Pt3WSSe7 (space group P3m1, trigonal)
functional: PBE
remark: doubtful: it includes the strain energy of another functional's geometry
energy of formation: -0.31 eV per atom